First-principles data

Q: What does r²SCAN give for ScVNi2Sb2 (space group R3m)?
A: The site magnetic moment (max.) is 1.98 μB, the μ_0M is 0.00 T, the modulus of the electron spin polarization P(E_F) is 0.0 % and the energy change from FM to the most stable non-FM ordering is -8.6 meV per magnetic atom.

Task: estimate the PBEsol+DMFT at 600 K result for MnTaO₃F (space group P2₁, no. 4) (double counting: following, kelvin: 600).
Answer: proportion of states on the magnetic ions at the poorer edge of the DMFT band gap, defined as 0 if the gap is absent or set by a broad band 1 %

Q: What does r²SCAN give for BaO (space group P63/mmc)?
A: The formation energy is -2.72 eV/atom.
When BaO (Fm-3m) is measured, the formation enthalpy is -558 kJ/mol, or -2.89 eV/atom (298 K).

Task: estimate the r²SCAN result for K2NiF4-type Sr₂CoO₄.
Answer: formation energy -2.29 eV/atom

Task: estimate the r²SCAN result for sodium tetraselenophosphate (space group P4̄2₁c, no. 114) (gap: G0W0, wavelength: 365, thickness: 500).
Answer: calculated Kane parameter E_p for the transition across the lowest direct bandgap 0.00 eV

Q: What does r²SCAN give for Hf₂IrAl₃ (space group P6₃/mmc, no. 194)?
A: The net spin moment is 0.20 μ_B/atom.

Task: estimate the HSE result for Mg₄(CN₂)N₂ (space group R3̄m, no. 166).
Answer: calculated E_g 4.06 eV

Task: estimate the HSE result for zinc selenite (space group Pnma, no. 62).
Answer: calculated direct band gap 5.36 eV, mass density 5.51 g/cc and decomposition energy ΔE_d (compound minus competing phases) 71 meV/atom
Measurements on ZnSeO3 (orthorhombic) find a density of 4.75 g/cm³ (calculated from X-ray cell).